Simulation summary

Calculations on the reaction Si-H* + MnCp2 → Si-Mn(C5H5)* + CpH (ligand exchange on a hydrogen-ended surface) on Si(100)-(2×1), with one H on each dimer atom (1.18 nm² cell) with RPBE//r2SCAN+rVV10 (remark: not checked against measurements; the path was followed in a higher electronic state) yield a reaction energy ΔE, separated reactants → adsorbed products (before desorption) of 0.23 eV and an energy cost of desorbing the gaseous product from the surface of -0.09 eV.

Calculations on an As vacancy with added Cl near the Al₂O₃/As-terminated In₀.₅Ga₀.₅As(001) interface (d = 1.1 Å into In₀.₅Ga₀.₅As, interface 1: upper As-term. In₀.₅Ga₀.₅As(001)/Al₂O₃) with HISS (remark: one site in one model; not checked against measurements) yield a passivation energy ΔE_pass w.r.t. molecular Cl₂ at E_F − E_VBM = E_g/2 in In₀.₅Ga₀.₅As (< 0 if exothermic) of -2.83 eV and a passivation ΔE (exothermic negative) for reaction with HCl giving off 1/2 H₂, Fermi level at gap center of In₀.₅Ga₀.₅As of -1.81 eV.

Calculations on the reaction Hf* + 4 F* + 2 Sn(acac)2(g) → Hf vacancy + HfF2(acac)2(g) + 2 SnF(acac)(g) at a top Hf atom (originally bonded to 6 F) on (1̄11) facet of HfF₄ (1.78 nm² surface cell) with HSE06-D3(BJ)//r2SCAN+rVV10 (remark: r2SCAN+rVV10 missed its lab check on which materials etch) yield an energy change of the overall reaction per etched atom of 1.78 eV.

With r2SCAN meta-GGA, we obtain for the beryllium–vacancy complex (Be_Ga–V_O) in beta-Ga₂O₃ (charge +1, at a 4-fold site of Ga and a 3-fold site of O, Cs symmetry, local vibrational mode: the 2nd highest of 2) a mode kinetic energy fraction on the defect Be of 0.65, a fractional contribution to the kinetic energy of the mode from one oxygen atom located 1.58 Å from the defect beryllium of 0.12, a mode kinetic energy fraction on O at 1.56 Å from the defect Be atom (higher value of 2 such neighbors) of 0.07 and a mode kinetic energy fraction on O at 1.56 Å from the defect Be atom (lower value of 2 such neighbors) of 0.06.

Calculations on a phosphorus monovacancy in GaP (spin magnetic moments of 0 and 1 μB in charge states +1 and 0, respectively) with HISS (remark: one charge is never the lowest (negative U); the carrier moves to other atoms on the way, and a lower barrier may exist; one vibration describes it poorly; such barriers missed their lab check, and real ones can be far lower) yield a nonradiative hole capture barrier in the Marcus approximation, charge state 0 before capture of 0.82 eV.

With GGA-PBEsol, we obtain for a single Mg adatom on hydroxylated monoclinic HfO2(-111), with 2.3 terminal OH and 2.3 bridging OH per nm² (unreacted with the surface) (remark: the same calculation in r2SCAN+rVV10 missed its lab check) an energy required to remove the adatom from the surface to vacuum as a free atom of 0.65 eV.

Calculations on the reaction Ru(C2H5)Cp(CO)2* → Ru(cyclo[CCHCHCHCH])(C2H5)(CO)2* + H* on Ru(0001) precovered with 7.5 CO per nm² (1.59 nm² cell) with harmonic transition-state theory on r2SCAN+rVV10//rev-vdW-DF2 (remark: the same calculation in rev-vdW-DF2 missed its lab check on clean surfaces' barriers; may be too fast, as any rise to the separated fragments isn't counted) yield a log₁₀ of the forward rate constant k_f (s⁻¹) at 200 °C of 8.9, a log₁₀ of the forward rate constant k_f (s⁻¹) at 300 °C of 9.5, a log₁₀ of the forward rate constant k_f (s⁻¹) at 400 °C of 10.0 and a log10 of the reactive uptake coefficient at 300 °C, excluding site blocking by the layer of 0.0.

With r2SCAN with a full core hole, we obtain for an O atom (neighbours Zn at 1.96 Å (which has 4 O), In at 2.11 Å (5 O), In at 2.23 Å (6 O), In at 2.46 Å (5 O); 2.14 Å from the defect) at an O vacancy (charge +2; the missing O was bonded to 2 In and 1 Ga; nearest metals In at 1.7 Å, Ga at 2.1 Å, In at 2.5 Å, Ga at 2.8 Å and Zn at 3.0 Å) in a-InGaZnO (In:Ga:Zn = 2:3:1) (broadening of 1 eV, energy axis shifted so the ZnO peak matches experiment) (remark: not checked against measurements; a learned potential made the glass; includes a lasting rearrangement of the glass) an O K-edge absorption cross section at the 1st of 2 peaks of 1.26 Mb and a peak absorption cross section at the oxygen K edge (2nd peak out of 2) of 0.77 Mb.